{"compound": "SrCa3MgIn3", "space_group": "R-3m, #166", "system": "R-3m ordering, 50% unlike pairs", "method": "HSE06 hybrid DFT", "remark": "doubtful: it includes the strain energy of another functional's geometry", "total energy with respect to the R3m configuration with 50% unlike-atom pairs [meV/atom]": 5.117}